Simulation summary

With r2SCAN, we obtain for Ni2CoSe4 in C2/m a worst-axis ρ<sub>0λ</sub> of 48.4 ×10⁻¹⁶ Ω m².
Calculations on ordered Mg<sub>0.75</sub>Zn<sub>0.25</sub>O in R-3m with r2SCAN yield an energy spacing of the two uppermost valence bands of 0.00 eV.
Calculations on the Mössbauer signal from 99Ru nuclei in LaRu<sub>2</sub>GeAs in I4mm with r2SCAN yield a Ru Mössbauer shift δ (w.r.t. Ru metal) of -0.52 mm/s, a Mössbauer quadrupole coupling of ruthenium of 0.09 mm/s, a principal component of the electric field gradient at the ruthenium site of 1.20 ×10²¹ V/m² and an electric field gradient asymmetry η at the ruthenium nucleus of 0.83.
Calculations on Zr<sub>2</sub>CoIrBi<sub>2</sub> in Pm with r2SCAN yield an occupation n_6s per Bi atom of 1.6, a normalized first moment of the occupied Bi 6s projected density of states about the VBM of -11.50 eV, an occupation n_6p per Bi atom of 3.6 and a normalized first moment of the occupied Bi 6p projected density of states about the VBM of -3.37 eV.
With r2SCAN+U+rVV10, we obtain for FeAuCl<sub>5</sub> in P-1 a N_3d(E<sub>F</sub>) of Fe in states/(eV·Fe atom) of 0.013, a N_5d(E<sub>F</sub>) of Au in states/(eV·Au atom) of 0.11 and a N_3p(E<sub>F</sub>) of Cl in states/(eV·Cl atom) of 0.030.
With r2SCAN, we obtain for MgTi<sub>2</sub>O<sub>2</sub>(PO<sub>4</sub>)<sub>2</sub> in P2<sub>1</sub>/c an energy spacing of the two uppermost valence bands of 0.00 eV.
Calculations on MgFe<sub>2</sub>B<sub>4</sub> in Immm with r2SCAN yield a ħω_p (intraband, unscreened) of 2.57 eV, a lowest principal unscreened plasma frequency of 1.22 eV, a lowest-energy plasmon of 22.89 eV, an opaque-surface solar absorptance α<sub>sol</sub> of 45 %, a visible light transmission (VLT) through a 10 nm film of 25 % and a hyperbolic bandwidth of 0.00 eV.
With r2SCAN, we obtain for FrRbAg<sub>2</sub>F<sub>5</sub> in P4/mmm a bandgap calculated with spin–orbit coupling (SOC) of 0.00 eV.
With r2SCAN, we obtain for RhZnGa<sub>2</sub> in Cmcm a computed band gap of 0.00 eV.
Calculations on Sr<sub>2</sub>CaBi<sub>2</sub>Cu<sub>2</sub>O<sub>8</sub> in Ccc2 with r2SCAN+U+rVV10 yield a principal component of the electric field gradient at the strontium site of -2.17 ×10²¹ V/m², an electric field gradient asymmetry η at the strontium nucleus of 0.52, a magnitude of C<sub>Q</sub>(Sr) of 16.0 MHz, a highest-frequency Sr NQR line of 2.60 MHz, a principal component of the electric field gradient at the calcium site of -1.32 ×10²¹ V/m² and an electric field gradient asymmetry η at the calcium nucleus of 0.09.
Calculations on L12 FeNi3 in Pm-3m with r2SCAN yield a closest Fe–Ni contact distance of 2.48 angstrom.
With r2SCAN, we obtain for Rh2MnIn in Fm-3m an absorptive part of the interband relative permittivity at 3 eV of 13 and an absorptive part of the interband relative permittivity at 5 eV of 7.6.
With r2SCAN, we obtain for Rh<sub>4</sub>Zn<sub>2</sub>InGa in P4/mmm an occupation n_4d per Rh atom of 8.6, an E<sub>F</sub>-referenced center of mass of the occupied Rh 4d partial DOS of -2.24 eV, an occupation n_3d per Zn atom of 10, an E<sub>F</sub>-referenced center of mass of the occupied Zn 3d partial DOS of -7.05 eV, an occupation n_5s per In atom of 1.1 and an E<sub>F</sub>-referenced center of mass of the occupied In 5s partial DOS of -6.63 eV.
With r2SCAN shifted to the HSE06 gap, we obtain for CuPaBO<sub>5</sub> in C2/c a photon energy hν at the 1 per micron onset of direct absorption of 3.94 eV, a computed blueshift of the absorption onset from the bandgap of 0.21 eV, a photon energy hν at the 10 per micron onset of direct absorption of 4.99 eV, a coefficient of direct absorption for 589 nm light of 0.00 per μm and a limiting efficiency of a 0.5-micrometre-thick solar cell based on the direct absorption spectrum of 0.1 %.
Calculations on LuPSe4 in P-1 with HSE06 yield a computed band gap of 1.93 eV.
Calculations on PbHSe in P2<sub>1</sub>/c with r2SCAN+rVV10 yield a principal component of the electric field gradient at the lead site of -18.3 ×10²¹ V/m², an electric field gradient asymmetry η at the lead nucleus of 0.03, a principal component of the electric field gradient at the hydrogen site of 3.07 ×10²¹ V/m², an electric field gradient asymmetry η at the hydrogen nucleus of 0.01, a magnitude of C<sub>Q</sub>(H) of 0.212 MHz and a highest-frequency H NQR line of 0.160 MHz.
Calculations on Hf7SiO16 in P1 with HSE06 yield a bandgap calculated with spin–orbit coupling (SOC) of 6.09 eV.
Calculations on BaSr2UO6 in Pc with r2SCAN yield an E<sub>form</sub> of -3.34 eV/atom.
Calculations on the Mössbauer signal from 119Sn nuclei in YPd<sub>2</sub>Sn in Fm-3m with r2SCAN yield a Sn Mössbauer isomer shift with respect to CaSnO<sub>3</sub> or SnO<sub>2</sub> of 1.57 mm/s and a Mössbauer quadrupole splitting of tin of 0.00 mm/s.
With r2SCAN, we obtain for Ca2IrCu2 in C2/c a real permittivity ε′ at 633 nm of -0.59 and an Im(ε) at 633 nm of 17.
Calculations on Ti<sub>5</sub>VZn<sub>2</sub> in I4/mmm with r2SCAN yield a real permittivity ε′ at 633 nm of 1.7 and an Im(ε) at 633 nm of 20.
With r2SCAN+rVV10, we obtain for RbKCu<sub>4</sub>P<sub>2</sub> in I-4m2 a volume per atom of 23.8 Å^3/atom.
With r2SCAN+rVV10 shifted to the HSE06 gap, we obtain for C16H4N4Cl4 in P-1 a n<sub>∞</sub> of 2.25, an optical dielectric constant of 5.08, a refractive index at 589 nm of 2.99, a zero-frequency electronic birefringence Δn(0) of 1.393, a refractive-index anisotropy at 589 nm of 2.805 and a photon energy hν at the 1 per micron onset of direct absorption of 2.28 eV.
With r2SCAN, we obtain for CaPt<sub>2</sub>GaGe in P4/nmm a density of states at the Fermi level of 0.56 per eV per atom.